crystal, symmetry, theory, result
Ti-V-Zn compound TiVZn2, "P4/mmm, tetragonal", r2SCAN, states at the Fermi level per eV per atom of its element (Ti 3d) 1.14; states at the Fermi level per eV per atom of its element (V 3d) 0.92; states at the Fermi level per eV per atom of its element (Zn 3d) 0.014
Ba-Rh-Ga compound Ba3Rh2Ga9, "Immm, orthorhombic", r2SCAN, states at the Fermi level per eV per atom of its element (Ba 5d) 0.37; states at the Fermi level per eV per atom of its element (Rh 4d) 0.53; states at the Fermi level per eV per atom of its element (Ga 4s) 0.028; states at the Fermi level per eV per atom of its element (Ga 4p) 0.25
Zr4C2SbTe, "P-6m2, hexagonal", r2SCAN, states at the Fermi level per eV per atom of its element (Zr 4d) 0.46; states at the Fermi level per eV per atom of its element (C 2p) 0.085; states at the Fermi level per eV per atom of its element (Sb 5s) 0.014; states at the Fermi level per eV per atom of its element (Sb 5p) 0.85; states at the Fermi level per eV per atom of its element (Te 5s) 0.008; states at the Fermi level per eV per atom of its element (Te 5p) 0.073
niobium molybdenum silicide NbMoSi, "P-62m, hexagonal", r2SCAN, states at the Fermi level per eV per atom of its element (Nb 4d) 0.29; states at the Fermi level per eV per atom of its element (Mo 4d) 0.65; states at the Fermi level per eV per atom of its element (Si 3p) 0.090
manganese vanadium sulfide MnVS4, "C2/m, monoclinic", r2SCAN+rVV10, states at the Fermi level per eV per atom of its element (Mn 3d) 0.066; states at the Fermi level per eV per atom of its element (V 3d) 0.71; states at the Fermi level per eV per atom of its element (S 3p) 0.16
Ba-Sr-Au compound Ba7SrAu3, "Cm, monoclinic", r2SCAN+rVV10, states at the Fermi level per eV per atom of its element (Ba 5d) 0.73; states at the Fermi level per eV per atom of its element (Sr 4d) 0.45; states at the Fermi level per eV per atom of its element (Au 5d) 0.027
LaMn4As12, Im-3, r2SCAN, states at the Fermi level per eV per atom of its element (La 5d) 0.42; states at the Fermi level per eV per atom of its element (La 4f) 0.12; states at the Fermi level per eV per atom of its element (Mn 3d) 0.66; states at the Fermi level per eV per atom of its element (As 4s) 0.039; states at the Fermi level per eV per atom of its element (As 4p) 0.24
iron iridium oxide FeIrO4, "P2/c, monoclinic", r2SCAN+U, states at the Fermi level per eV per atom of its element (Fe 3d) 0.054; states at the Fermi level per eV per atom of its element (Ir 5d) 1.10; states at the Fermi level per eV per atom of its element (O 2p) 0.27
MgVB4, P6/mmm, r2SCAN, states at the Fermi level per eV per atom of its element (V 3d) 0.63; states at the Fermi level per eV per atom of its element (B 2p) 0.092
silver cadmium manganese chloride AgCdMnCl6, "P-31c, trigonal", r2SCAN+U, states at the Fermi level per eV per atom of its element (Ag 4d) 0.42; states at the Fermi level per eV per atom of its element (Cd 4d) 0.006; states at the Fermi level per eV per atom of its element (Mn 3d) 0.41; states at the Fermi level per eV per atom of its element (Cl 3p) 0.23
Mg-In-Bi compound Mg2In3Bi2, "C2/m, monoclinic", r2SCAN+rVV10, states at the Fermi level per eV per atom of its element (In 5s) 0.11; states at the Fermi level per eV per atom of its element (In 5p) 0.29; states at the Fermi level per eV per atom of its element (Bi 6s) 0.040; states at the Fermi level per eV per atom of its element (Bi 6p) 0.37
cesium indium zirconium chloride CsIn2ZrCl8, "P-1, triclinic", r2SCAN+rVV10, states at the Fermi level per eV per atom of its element (In 5s) 0.91; states at the Fermi level per eV per atom of its element (In 5p) 0.021; states at the Fermi level per eV per atom of its element (Zr 4d) 0.21; states at the Fermi level per eV per atom of its element (Cl 3p) 0.10
Ca-Ir-Sn compound CaIrSn2, "Cmcm, orthorhombic", r2SCAN, states at the Fermi level per eV per atom of its element (Ca 3d) 0.25; states at the Fermi level per eV per atom of its element (Ir 5d) 0.34; states at the Fermi level per eV per atom of its element (Sn 5s) 0.040; states at the Fermi level per eV per atom of its element (Sn 5p) 0.28
Zr3SbN, "Cmcm, orthorhombic", r2SCAN, states at the Fermi level per eV per atom of its element (Zr 4d) 0.56; states at the Fermi level per eV per atom of its element (Sb 5s) 0.009; states at the Fermi level per eV per atom of its element (Sb 5p) 0.12; states at the Fermi level per eV per atom of its element (N 2p) 0.056
Y-Ni-Sn compound YNiSn4, "Cmmm, orthorhombic", r2SCAN, states at the Fermi level per eV per atom of its element (Y 4d) 0.45; states at the Fermi level per eV per atom of its element (Ni 3d) 0.40; states at the Fermi level per eV per atom of its element (Sn 5s) 0.048; states at the Fermi level per eV per atom of its element (Sn 5p) 0.27
Ti-V-Zn compound Ti3VZn4, "Pmmm, orthorhombic", r2SCAN, states at the Fermi level per eV per atom of its element (Ti 3d) 0.80; states at the Fermi level per eV per atom of its element (V 3d) 0.68; states at the Fermi level per eV per atom of its element (Zn 3d) 0.014